At the DD-PBE0 on HSE06 geometries level, a nickel-on-aluminum substitution in AlN (charge -1, spin 1, about Cs symmetry, nucleus: Al with 4 N at 1.83 to 1.91 Å, 3.13 Å from the atom with the most spin, mean of 2 alike) (remark: the isotropic part lacks core polarization) shows a ²⁷Al isotropic hyperfine coupling constant of -1.33 MHz and a ²⁷Al dipolar hyperfine coupling b (A_∥ = a_iso + 2b) of 0.71 MHz.